Calculated properties

[DFT-r2SCAN] monoclinic BaPd2S4 [P21/m, no. 11]: density = 4.85 g/cm^3, energy relative to competing phases = 187 meV atom⁻¹, cohesive energy of the solid = 3.96 eV per atom
[r²SCAN+DMFT at 600 K] Ca3Ru2O7 [Cmc21]: resistivity change with the assumed scattering rate scaled by 0.1 = 13 %, electronic thermal conductivity κ_e in the paramagnetic state at 600 K from DMFT = 1.9 W m-1 K-1